First-principles data

Formula & Case & Method & Result \\
\hline
monoclinic As2Se3 & point defect Ag_i & DD-RSH-CAM & shortest Ag–Se bond length, q = +1 2.73 Å; shortest Ag–As bond length, q = -1 2.54 Å \\
orthorhombic Sb2Se3 & point defect Ag_Sb, Wyckoff position 4c, coordinated by 6 Se at an average distance of 2.95 Å & r²SCAN+rVV10 & shortest Ag–Se bond length, q = -2 2.65 Å; distance of the Ag atom from the lattice site, charge -2 0.69 Å \\